Calculated properties

CrSI [Pmmn] by GW (G0W0 from HSE06) => computed bandgap 2.3 eV
PbGe2Si5 [Pmm2], +2.4% strain applied along the [001] axis by HSE06 => computed bandgap 0.3 eV
Os2Al3Ga [C2] by B1WC => computed bandgap 1.2 eV
PdHF6 [C2/m], (001)-plane biaxial strain: +1.5% by PBEsol+DMFT => computed bandgap 0.0 eV
Y3Sc3In2N8 [P2/m] by LDA => computed bandgap 0.7 eV
C6H8N2 [P21/c], pressurized to 4.5 GPa by DSH => computed bandgap 5.2 eV
Cr3Mo3Sn2 [R-3], on the lattice of V3Mo3Sn2 by HSE06 => computed bandgap 0.0 eV
Mn2FePdNi2 [P3m1] by LDA => computed bandgap 0.0 eV
WMo2Se4Te2 [P3m1], uniaxial strain ∥ [11-20]: +3.6%, transverse dimensions constant by SOGGA => computed bandgap 0.4 eV
TaNb2Mo3 [I4/mmm], I4/mmm-ordered, unlike-pair fraction 67% by r2SCAN => computed bandgap 0.0 eV
AlYAu2 [Fm-3m] by HSE06 => computed bandgap 0.0 eV
Nb3MoN4 [P-6m2], (0001)-plane biaxial strain: +0.5% by rev-vdW-DF2 => computed bandgap 0.0 eV